Simulation summary

SCAN run on SrPtGa (No. 187), silicon atom occupying a gallium lattice site, 1 in 8 finished: density of electronic states g(E) within roughly 0.4 eV on either side of the Fermi level = 0.607 states/eV per atom
r²SCAN run on ZrRhAs (No. 157), neutral vacancy on the arsenic sublattice (next to 3 Rh and 6 Zr), 27-atom cell (remark: doubtful: the average over energy may be far from the value at the Fermi level itself, and can even change the other way) finished: density of electronic states g(E) within roughly 0.4 eV on either side of the Fermi level = 0.606 states/eV per atom
HISS run on MgLa2YO (P4/mmm), neutral La-on-Mg antisite, 40-atom cell finished: density of electronic states g(E) within roughly 0.4 eV on either side of the Fermi level = 0.662 states/eV per atom
LDA run on Cu2Si (No. 189), neutral vacancy on the copper sublattice (12-fold site), 27-atom cell finished: density of electronic states g(E) within roughly 0.4 eV on either side of the Fermi level = 0.268 states/eV per atom
SG4 run on Pt5Zn (No. 123), gallium atom occupying a platinum lattice site (site 2 of 3), 1 in 20 finished: density of electronic states g(E) within roughly 0.4 eV on either side of the Fermi level = 0.959 states/eV per atom
r2SCAN+SOC run on Y3Zn2Ga (No. 12) finished: density of electronic states g(E) within roughly 0.4 eV on either side of the Fermi level = 0.665 states/eV per atom
GGA-PBEsol run on PdCu4In (No. 216), iron atom occupying a copper lattice site, 1 in 16 finished: density of electronic states g(E) within roughly 0.4 eV on either side of the Fermi level = 0.469 states/eV per atom, spin polarization near the Fermi level = -22.87 %, total spin magnetic moment of the cell = 3.209 μ_B, max. atomic spin moment ms = 2.748 μ_B
TASK run on Ti6Al2N (Fm-3m), neutral Al vacancy, 36-atom cell finished: density of electronic states g(E) within roughly 0.4 eV on either side of the Fermi level = 0.918 states/eV per atom
r²SCAN run on La8P3NTe4 (No. 166), neutral vacancy on the lanthanum sublattice (next to 3 P and 3 Te), 32-atom cell finished: density of electronic states g(E) within roughly 0.4 eV on either side of the Fermi level = 0.348 states/eV per atom
TASK run on MgPt5P (P4/mmm), Sb substituting for P, 1 in 4 finished: density of electronic states g(E) within roughly 0.4 eV on either side of the Fermi level = 0.373 states/eV per atom
LDA run on WVS3Se (Imm2), neutral Se-on-W antisite, 24-atom cell finished: density of electronic states g(E) within roughly 0.4 eV on either side of the Fermi level = 0.510 states/eV per atom, spin polarization near the Fermi level = -3.15 %, total spin magnetic moment of the cell = 1.857 μ_B, max. atomic spin moment ms = 0.468 μ_B
MS-B86bl run on Zr2NbTi3Ge2Si (Amm2) finished: density of electronic states g(E) within roughly 0.4 eV on either side of the Fermi level = 0.469 states/eV per atom